DFT results

| crystal | symmetry | theory | first-order pressure coefficient of the electronic gap [meV/GPa] | calculated bandgap volume deformation potential α_V [eV] | calculated volume deformation potential of the minimum direct band gap [eV] | hydrostatic bulk modulus [GPa] |
|---|---|---|---|---|---|---|
| ZnSbF5 | Cc | r²SCAN | 62.9 | -1.03 | -0.36 | 16.4 |